Computed values

Compound, Symmetry, Case, Functional, Remark, Result
melt-quenched amorphous InGaZnO4 (quench rate 3 K/ps), -, "O atom (neighbours Ga at 1.88 Å (which has 4 O), Ga at 1.90 Å (5 O), In at 2.10 Å (5 O)), non-defective cell, melt-quench realization 5", LAK ΔSCF on r²SCAN geometries, not checked against measurements; a learned potential made the glass, core-level O 1s binding-energy shift (relative to its element's mean in the defect-free film) 0.21 eV
amorphous In-Ga-Zn oxide (In:Ga:Zn = 3:1:2), -, "O atom (neighbours Ga at 1.87 Å (which has 4 O), Zn at 1.98 Å (4 O), Zn at 1.99 Å (4 O), In at 2.54 Å (4 O); 3.35 Å from the defect) at an O vacancy (charge 0; the missing O was bonded to 2 In and 1 Ga; nearest metals Ga at 1.5 Å, In at 1.8 Å, In at 2.5 Å, Ga at 3.4 Å and Zn at 3.5 Å)", r²SCAN ΔSCF, not checked against measurements; a learned potential made the glass, core-level O 1s binding-energy shift (relative to its element's mean in the defect-free film) 0.41 eV
SiO2/Si(110) stack, -, "O atom (bonded to 2 Si at 1.63 to 1.67 Å with an angle of 127°; 3.3 Å from the defect's centre; 0.9 Å into the amorphous SiO2 from the interface) at a Si dangling bond (backed by three Si, a centre of the Pb family) (charge 0; spin moment 1 μB; 0.9 Å into the Si from the interface) in a stack", r²SCAN ΔSCF on HSE06 geometries, atoms' shifts narrowly missed their lab check; one small model of the interface; the mean of any spin-split line, core-level O 1s binding-energy shift (relative to the mean line inside the amorphous SiO2 without the defect) -1.03 eV
amorphous HfO2 with 6.7 OH per nm², -, "O atom (bonded to H and C; donating an H bond to O) of intact adsorbed HCOOH, coverage 0.84 per nm²", r²SCAN ΔSCF on r²SCAN+rVV10 geometries, "not checked against measurements; one small patch, and a learned potential made the glass; at best metastable, as a reacted form is lower", core-level O 1s binding-energy shift (relative to O bonded to H and C in gaseous HCOOH) -2.45 eV; initial-state part of the O 1s shift (relative to O bonded to H and C in gaseous HCOOH) -0.48 eV; final-state (screening) part of the O 1s shift (relative to O bonded to H and C in gaseous HCOOH) -1.97 eV
beta-Ga2O3, -, "O_i–O_i pair, charge -2, atom: O with 4 Ga at 1.92 to 2.19 Å and 1 O at 2.25 Å, 2.3 Å from the defect", PBEsol ΔSCF on r²SCAN geometries, such values missed their lab check, core-level O 1s binding-energy shift (relative to the same site in the perfect crystal) -1.20 eV; core-level O 1s binding-energy shift (relative to the mean over O's sites in the perfect crystal) -1.09 eV
amorphous In2O3, -, "O atom (of a hydroxyl; neighbours In at 2.27 Å (which has 4 O), In at 2.32 Å (5 O), In at 2.34 Å (5 O); H at 0.993 Å; 0.99 Å from the defect) at interstitial H (charge -1; as a hydroxyl; nearest metals In at 2.6 Å, In at 2.7 Å, In at 2.8 Å, In at 2.8 Å and In at 3.1 Å)", HSE06 ΔSCF on r²SCAN geometries, "a learned potential made the glass; it may ionize in a larger cell; metals trap two of the electrons, and in HSE06 such forms are almost never as stable as charge +1; includes a lasting rearrangement of the glass; without the cell's charged background, about 0.2 eV higher per unit of positive charge", core-level O 1s binding-energy shift (relative to its element's mean in the defect-free film) 1.31 eV
a-InGaO (In:Ga = 1:1), -, "O atom (neighbours Ga at 1.86 Å (which has 4 O), Ga at 1.90 Å (4 O), Ga at 1.92 Å (4 O); 2.61 Å from the defect) at an O vacancy (charge 0; the missing O was bonded to 2 In and 1 Ga; nearest metals In at 1.6 Å, In at 1.8 Å, Ga at 2.2 Å, Ga at 3.6 Å and Ga at 3.7 Å)", r²SCAN ΔSCF, not checked against measurements; a learned potential made the glass, core-level O 1s binding-energy shift (relative to its element's mean in the defect-free film) 1.20 eV
amorphous In-Ga-Zn oxide (In:Ga:Zn = 10:1:1), -, "O atom (neighbours Ga at 1.88 Å (which has 4 O), In at 2.14 Å (5 O), In at 2.19 Å (6 O), In at 2.28 Å (5 O); 2.76 Å from the defect) at interstitial H (charge -1; as H on metal; nearest metals In at 1.8 Å, In at 2.1 Å, In at 2.9 Å, In at 2.9 Å and In at 3.2 Å)", LAK ΔSCF on r²SCAN geometries, "not checked against measurements; a learned potential made the glass; usually not the lowest form at this charge; without the cell's charged background, about 0.2 eV higher per unit of positive charge", core-level O 1s binding-energy shift (relative to its element's mean in the defect-free film) 0.78 eV
HfO2/SiO2 bilayer on (110) silicon, -, added O atom (bonded to 3 Hf at 2.02 to 2.24 Å; 0.8 Å into the amorphous HfO2 from the SiO2/HfO2 interface nearest the channel's lower face) at interstitial O (charge -2; 0.8 Å into the amorphous HfO2 from the SiO2/HfO2 interface nearest the channel's lower face) in a stack, r²SCAN ΔSCF on HSE06 geometries, atoms' shifts narrowly missed their lab check; one small model of the interface; includes a wider rearrangement of the stack; includes this model's interface dipole, core-level O 1s binding-energy shift (relative to the mean line inside the amorphous SiO2 on the channel's upper face without the defect) -2.27 eV
a-GaZnO (Ga:Zn = 5:1), -, O atom (of those within 4 Å) whose 1s level changes most at an O vacancy holding one H (charge -1; with two electrons trapped on metals), r²SCAN ΔSCF, "not checked against measurements; a learned potential made the glass; without the cell's charged background, about 0.2 eV higher per unit of positive charge; most sites are probably less stable than at charge +1", "core-level O 1s binding-energy shift (relative to its element's mean in the defect-free film, mean over 6 sites) -0.46 eV; core-level O 1s binding-energy shift (relative to its element's mean in the defect-free film, lowest of 6 sites) -1.13 eV; core-level O 1s binding-energy shift (relative to its element's mean in the defect-free film, highest of 6 sites) 0.27 eV"
pristine (101) facet of anatase TiO2, -, "O atom (in ClMoO2; bonded to Mo, and to Ti of the surface) of the adsorbed product of the step MoO2Cl2 → MoO2Cl* + Cl*, 0.86 nm⁻² coverage", PBEsol ΔSCF on r²SCAN+rVV10 geometries, not checked against measurements; the product may have lower forms, core-level O 1s binding-energy shift (relative to O bonded to Mo in gaseous MoO2Cl2) -1.92 eV
a-Al2O3-coated a-SiO2, -, O atom (bonded to 1 H at 1.00 Å and 2 Al at 1.77 to 1.80 Å; bonded to the added H; 1.2 Å into the amorphous Al2O3 from the interface) at interstitial H (charge +1; 0.4 Å into the amorphous Al2O3 from the interface) in a stack, PBEsol ΔSCF on HSE06 geometries, atoms' shifts narrowly missed their lab check; one small model of the interface, core-level O 1s binding-energy shift (relative to the same atom without the defect) 3.53 eV; initial-state part of the O 1s shift (relative to the same atom without the defect) 3.05 eV; final-state (screening) part of the O 1s shift (relative to the same atom without the defect) 0.48 eV
rutile O2Sn, "P42/mnm, #136", "point defect Pt_Sn, charge 0, atom: O with 1 Pt at 2.03 Å and 2 Sn at 2.07 Å, 2.0 Å from the defect", r²SCAN ΔSCF, such values missed their lab check, core-level O 1s binding-energy shift (relative to the perfect crystal) 0.07 eV; initial-state part of the O 1s shift (relative to the perfect crystal) 0.33 eV; final-state (screening) part of the O 1s shift (relative to the perfect crystal) -0.26 eV
α-quartz SiO2, P3221, "S on O's site next to a vacancy of O, charge 0, atom: O with 2 Si at 1.61 to 1.62 Å, 3.2 Å from the defect", HSE06 ΔSCF on r²SCAN geometries, such values missed their lab check, core-level O 1s binding-energy shift (relative to the perfect crystal) 0.03 eV
model 2 of an amorphous HfO2 film on amorphous SiO2, -, O atom (bonded to 1 Si at 1.61 Å and 1 Hf at 1.95 Å with an angle of 145°; 0.7 Å into the amorphous HfO2 from the interface) in a stack, HSE06 ΔSCF, atoms' shifts narrowly missed their lab check; one small model of the interface, core-level O 1s binding-energy shift (relative to the mean line inside the amorphous HfO2) -0.22 eV
amorphous oxide with a metal composition of In:Ga:Zn = 1:3:2, -, "O atom (neighbours Ga at 1.86 Å (which has 4 O), Ga at 1.92 Å (4 O), Ga at 1.95 Å (3 O); 2.98 Å from the defect) at an O vacancy (charge 0; the missing O was bonded to 2 Ga and 1 Zn; nearest metals Ga at 1.6 Å, Ga at 1.7 Å, Zn at 1.8 Å, Ga at 3.7 Å and Zn at 3.9 Å)", r²SCAN ΔSCF, not checked against measurements; a learned potential made the glass, core-level O 1s binding-energy shift (relative to its element's mean in the defect-free film) 0.27 eV
amorphous oxide with a metal composition of In:Ga:Zn = 2:1:1, -, "O atom (neighbours Zn at 1.99 Å (which has 4 O), In at 2.07 Å (5 O), In at 2.24 Å (6 O); 2.63 Å from the defect) at interstitial H (charge -1; as H on metal; nearest metals In at 1.7 Å, In at 2.1 Å, Zn at 2.5 Å, In at 3.2 Å and In at 3.4 Å)", LAK ΔSCF on r²SCAN geometries, "not checked against measurements; a learned potential made the glass; usually not the lowest form at this charge; includes a lasting rearrangement of the glass; without the cell's charged background, about 0.2 eV higher per unit of positive charge", core-level O 1s binding-energy shift (relative to its element's mean in the defect-free film) -0.95 eV
Hf0.5Zr0.5O2/SiO2 on Si(001), -, O atom (bonded to 2 Si at 1.60 to 1.64 Å with an angle of 140°; 3.5 Å from the defect's centre; 0.8 Å into the amorphous SiO2 from the Si/SiO2 interface at the channel's lower face) at a Si dangling bond (backed by three Si) (charge 0; spin moment 1 μB; 0.7 Å into the Si from the Si/SiO2 interface at the channel's lower face) in a stack, r²SCAN ΔSCF on HSE06 geometries, atoms' shifts narrowly missed their lab check; one small model of the interface; the mean of any spin-split line, core-level O 1s binding-energy shift (relative to the same atom without the defect) -0.04 eV
clean Ru(0001), -, "O atom (bonded to C and Hf, and to Ru of the surface; one of 3 alike) of intact adsorbed Hf(OMe)4, 0.99 nm⁻² coverage", r²SCAN ΔSCF on r²SCAN+rVV10 geometries, not checked against measurements, "core-level O 1s binding-energy shift (relative to O bonded to C and Hf in gaseous Hf(OMe)4, after adding the adsorbate-free surface's work function) -0.73 eV; initial-state part of the O 1s shift (relative to O bonded to C and Hf in gaseous Hf(OMe)4, after adding the adsorbate-free surface's work function) 1.87 eV; final-state (screening) part of the O 1s shift (relative to O bonded to C and Hf in gaseous Hf(OMe)4, after adding the adsorbate-free surface's work function) -2.60 eV"
wurtzite AlN, -, "O_N–O_N pair, charge 0, atom: O with 3 Al at 1.80 to 1.82 Å, part of the defect", HSE06 ΔSCF on r²SCAN geometries, such values missed their lab check, core-level O 1s binding-energy shift (relative to O on N's site at charge +1) -2.46 eV
pristine NiAl(110), -, "O atom (in OS; bonded to S, and to Al of the surface) of reacted SOCl2 (split into OS (on Al and Ni) and 2 × Cl (on Al and Ni)), 1.08 nm⁻² coverage", PBEsol ΔSCF on r²SCAN+rVV10 geometries, not checked against measurements; other products may be lower, "core-level O 1s binding-energy shift (relative to O bonded to S in gaseous SOCl2, after adding the adsorbate-free surface's work function) -4.26 eV"
a-Al2O3-coated a-In3GaZn2O8, -, O atom (bonded to 2 Al at 1.73 to 1.74 Å with an angle of 138°; 4.9 Å from the defect's centre; 1.8 Å into the amorphous Al2O3 from the interface) at an O vacancy (charge +2; 2.8 Å into the amorphous In3GaZn2O8 from the interface) in a stack, r²SCAN ΔSCF on HSE06 geometries, atoms' shifts narrowly missed their lab check; one small model of the interface; includes a wider rearrangement of the stack; atoms move off their sites, core-level O 1s binding-energy shift (relative to the same atom without the defect) 0.73 eV
a-ZrO2-coated a-Al2O3, -, O atom (bonded to 2 Al at 1.73 to 1.76 Å with an angle of 115°; 3.3 Å from the defect's centre; 4.7 Å into the amorphous Al2O3 from the interface) at an O vacancy (charge 0; 5.2 Å into the amorphous Al2O3 from the interface) in a stack, PBEsol ΔSCF on HSE06 geometries, atoms' shifts narrowly missed their lab check; one small model of the interface, core-level O 1s binding-energy shift (relative to the same atom without the defect) -0.06 eV; initial-state part of the O 1s shift (relative to the same atom without the defect) -0.01 eV; final-state (screening) part of the O 1s shift (relative to the same atom without the defect) -0.05 eV
4H-SiC/SiO2 heterostructure formed on the polar faces (model no. 2), -, O atom (bonded to 2 Si at 1.61 to 1.62 Å with an angle of 137°; 5.6 Å into the amorphous SiO2 from the interface at the C face (000-1) of 4H-SiC) in a stack, HSE06 ΔSCF, atoms' shifts narrowly missed their lab check; one small model of the interface, core-level O 1s binding-energy shift (relative to the mean line inside the amorphous SiO2) -0.05 eV